Calculated properties

- ordered AgAl$_{0.5}$In$_{0.5}$O$_2$ (P$\bar{3}$1m, no. 162): DFT (PBEsol) energy of mixing ΔE$_{mix}$ (reference states: AgInO$_2$ and AgAlO$_2$, both in space group P63/mmc) 37.41 meV/atom